DFT results

When substitutional magnesium on the aluminum site in CsCl-type AlIr (1 in every 16 substituted) is calculated with r2SCAN meta-GGA, the energy of substitution is 0.24 eV.